Calculated properties

We ran r2SCAN with spin–orbit coupling on Cr2MnFe (F-43m) and found that its manganese orbital moment m_orb for S ∥ a is 0.006 Bohr magnetons and its iron orbital moment m_orb for S ∥ a is 0.026 Bohr magnetons.